DFT results

Within r²SCAN+SOC, RhPtCu<sub>4</sub> (space group #123) is found to have a formation energy of -0.02 eV/atom.